DFT results

CaIr$_4$B$_4$ [P4$_2$/n] by GGA-PBE -> formation energy -0.49 eV per atom
Cs$_3$LiPt$_2$Se$_4$ [Immm] by HSE -> theoretical least direct gap 2.26 eV
carborundum [R$\bar{3}$] by GGA-PBE -> net magnetic moment 0.00 μB per atom
BaSr$_2$SnSe$_4$ [R$\bar{3}$m] by r2SCAN+rVV10 -> density 4.99 g/cm³, energy above competing phases 64 meV/atom, cohesive energy 4.41 eV/atom
InTaS$_2$ [P3m1] by r2SCAN+rVV10 -> volume 24.9 Å³ per atom
potassium magnesium orthovanadate [R$\bar{3}$] by r²SCAN -> density 2.79 g/cm³, cohesive energy 5.36 eV/atom
Cs$_2$ThCl$_6$ [P$\bar{3}$m1] by r2SCAN0 -> formation energy -2.55 eV per atom [experiment: formation enthalpy = -508.7 kcal/mol (298 K, solution calorimetry)]
LuMnGa [Amm2] by r²SCAN -> formation energy -0.49 eV per atom